Calculated properties

YIr3 (space group R-3m), (0001) surface, ending in half a plane of Ir over Y / r2SCAN / tensile surface stress averaged over directions 3.0 N/m
ZrRhSi (space group Pnma), (001) surface, ending in Rh over Si / r2SCAN / tensile surface stress averaged over directions 1.8 N/m
ScRuGe2 (space group Pbam), (100) surface, ending in 2 Sc over ScGe2 / r2SCAN / tensile surface stress averaged over directions 1.6 N/m
YRhIr (space group #74), (001) slab, outermost layer half a layer of Rh, subsurface Y / r2SCAN / tensile surface stress averaged over directions 2.7 N/m